Simulation summary

Task: estimate the HSE06 ΔSCF on r2SCAN+rVV10 geometries result for an Al atom (bonded to 3 O and Al of the surface) of the adsorbed product of the step O-H* + (O)2AlEt* → (O)3Al* + C2H6 (earlier: AlEt3 monomer binds at O-H and loses Et as C2H6, then the grafted group loses Et as C2H6 to another O-H) on hydroxylated α-Al2O3(0001) (15.3 bridging OH/nm²) (coverage 0.73 per nm²) (remark: its lab check passed, but had no case like this; the product may have lower forms).
Answer: XPS chemical shift of Al 2p3/2 from the substrate component -0.05 eV